RbHgCl2F (space group P21/m); r2SCAN+rVV10; E_f -1.72 eV per atom
3R-tantalum(IV) selenide; r2SCAN+rVV10; largest spin magnetic moment in an atom-centered sphere 0.40 Bohr magnetons
Sc3Rh2Ga4 (space group C2/m); r2SCAN (remark: metallic, and in good metals electrons carry most of the heat); Pugh's ductility index (B/G) 2.26; speed of longitudinal sound waves 5.19 km s⁻¹; transverse acoustic velocity 2.74 km s⁻¹; Debye-averaged speed of sound 3.06 km s⁻¹; θD 355 K; minimum phonon thermal conductivity 0.90 W/mK
Ca2LaZn2Ge2 (space group R-3m); r2SCAN+rVV10; density of states at the Fermi level 0.50 per eV per atom
Sr6P3F (space group Cmc2_1); r2SCAN+rVV10; average Bader volume of Sr 24.0 Å³; average Bader volume of P 49.8 Å³; average Bader volume of F 17.9 Å³
Rb2AcBiSe4 (space group P2/m); r2SCAN shifted to the HSE06 gap with spin–orbit coupling; computed absorption onset energy minus bandgap 0.21 eV; direct optical absorption onset E_onset at 10 μm⁻¹ 2.42 eV; direct-transition absorption coefficient α(589 nm) 1.0 per μm; ideal PCE at 0.5 μm absorber thickness (direct transitions only) 18.2 %
SnBiP2 (space group R-3m); r2SCAN; atomic volume 22.9 A^3/atom
Ba2Pd6AuB (space group R-3m); r2SCAN; B 2p electron count per atom (filled states) 2.3; occupied B 2p band center relative to the Fermi level -4.67 eV
TlAg2MoCl6 (space group R-3); HSE06; computed electronic band gap 3.49 eV
Li3SbSe4 (space group I-42m); r2SCAN+rVV10; me* in the ab plane 0.68 m0; c-axis electron effective mass 1.6 m0
LaIr2Al3 (space group Cmcm); r2SCAN; unscreened Drude ħω_p 3.96 eV; smallest principal value of unscreened ħω_p 3.56 eV; lowest-energy plasmon 16.02 eV; plasmonic figure of merit −ε′/ε″ at 633 nm 0.39; solar absorptance at zero transmittance 43 %; visible transmittance T_vis at a film thickness of 10 nm 35 %
ScCu2As2 (space group P-3m1); r2SCAN; G 32.4 GPa; modulus of elasticity 88.0 GPa; Poisson ratio (ν) 0.36; theoretical density 6.25 g/cm³; hydrostatic bulk modulus 102 GPa; universal elastic anisotropy (AU) 0.84
Ra2Nb2O7 (space group Cmc2_1); r2SCAN; Nb 4d electron count per atom (filled states) 2.6; occupied Nb 4d band center relative to the valence band maximum -3.43 eV; O 2p electron count per atom (filled states) 5.0; occupied O 2p band center relative to the valence band maximum -2.15 eV
Rb2K4Zn2O5 (space group C2/m); r2SCAN shifted to the HSE06 gap; static refractive index n(0) 1.71; ε_inf 2.94; n at 589 nm 1.77; birefringence in the long-wavelength limit 0.072; birefringence (λ = 589 nm) 0.104; νd 15
ScCoGe (space group Pnma); r2SCAN; Drude plasma frequency 1.49 eV; √⟨v_F²⟩ 2.10 ×10⁵ m/s; ρ0λ product 51.9 ×10⁻¹⁶ Ω m²; smallest intraband plasma frequency 1.42 eV; maximum plasma frequency 1.56 eV; resistivity scaling figure of merit ρλ for the best axis 46.5 ×10⁻¹⁶ Ω m²
Pt2GaAl3 (space group Pmc2_1); r2SCAN; E_f -0.78 eV per atom
C14H15BrN2O (space group P2_1); r2SCAN with spin–orbit coupling; spin-orbit-induced spin splitting in the valence band 1 meV; spin-splitting energy ΔE (CB) 0.00 meV
Zr2Fe2Ni5 (space group C2/m); r2SCAN; mean net atomic charge of Zr from Bader analysis 1.60 e; mean net atomic charge of Fe from Bader analysis -0.10 e; mean net atomic charge of Ni from Bader analysis -0.60 e
Na2TlPuBr6 (space group R3); r2SCAN+U; E_f -1.70 eV per atom
AgAuTeSe3 (space group P2_1/m); r2SCAN+rVV10; Fermi-level density of states g(EF) in the presence of SOC 0.02 per eV per atom
Sc2CuGa3 (space group Pmm2); r2SCAN; E_f -0.60 eV per atom
Li2PbHgBr6 (space group R3); r2SCAN+rVV10 shifted to the HSE06 gap; static refractive index n(0) 2.12; ε_inf 4.49; n at 589 nm 2.23; birefringence in the long-wavelength limit 0.057; birefringence (λ = 589 nm) 0.064; νd 12
ZrPt6In (space group P4/mmm); r2SCAN (remark: metallic, and in good metals electrons carry most of the heat); Pugh's ductility index (B/G) 2.76; speed of longitudinal sound waves 4.36 km s⁻¹; transverse acoustic velocity 2.16 km s⁻¹; Debye-averaged speed of sound 2.42 km s⁻¹; θD 285 K; minimum phonon thermal conductivity 0.75 W/mK
HfCoRu2C (space group P4/mmm); r2SCAN; real dielectric function ε1(633 nm) 15; imaginary part of the dielectric function at 633 nm 19
Mg2ZrIn5 (space group I4/mmm); r2SCAN; modulus of the zirconium nuclear quadrupole coupling e²Qq/h 7.76 MHz; highest-frequency Zr NQR line 2.33 MHz
terbium sesquiselenide (space group Pnma); r2SCAN; b-axis electron effective mass 0.35 m0; c-axis electron effective mass 0.45 m0; electron m* (∥ a) 0.52 m0
Cs2RaBr4 (space group I-42d); r2SCAN+rVV10 shifted to the HSE06 gap; direct optical absorption onset E_onset at 1 μm⁻¹ 5.41 eV; computed absorption onset energy minus bandgap 0.10 eV; direct optical absorption onset E_onset at 10 μm⁻¹ 6.26 eV; direct-transition absorption coefficient α(589 nm) 0.00 per μm; ideal PCE at 0.5 μm absorber thickness (direct transitions only) 0.0 %
La3Au4Al2 (space group C2/m); r2SCAN; La 5d electron count per atom (filled states) 2.2; occupied La 5d band center relative to the Fermi level -2.50 eV; La 4f electron count per atom (filled states) 0.2; occupied La 4f band center relative to the Fermi level -2.02 eV; Au 5d electron count per atom (filled states) 9.5; occupied Au 5d band center relative to the Fermi level -5.08 eV
LaScPt (space group P4/nmm); r2SCAN; density of states at the Fermi level 1.07 per eV per atom
RaCa2As2 (space group P-3m1); r2SCAN+rVV10; distance to the convex hull 0.0 meV per atom; E_coh 3.81 eV per atom; theoretical density 4.48 g/cm³; heat of formation with spin-orbit effects included -1.363 eV per atom
TlNpH2Cl8 (space group P-1); r2SCAN+rVV10; c-axis electron effective mass 3.0 m0
C5H9CdClN2S3 (space group P-1); r2SCAN+rVV10; computed smallest direct band-gap energy Eg,dir 4.16 eV